Calculated properties

Task: estimate the DFT-r2SCAN result for the sulfur-decorated Σ17(410) boundary in copper (second structure, solute atoms inserted in cavities 1 and 3).
Answer: segregation energy per point defect -1.34 eV, excess volume 1.49 angstrom and area-specific resistance (ASR) 1.253 fΩ m²

Task: estimate the PET-MAD (a learned potential) result for a Σ13(510) grain boundary in molybdenum with interstitial carbon at site 3 and sulfur replacing the host atom at the compressed site.
Answer: segregation energy per point defect -1.65 eV, E_GB -0.409 J/m2 and excess volume 0.844 angstrom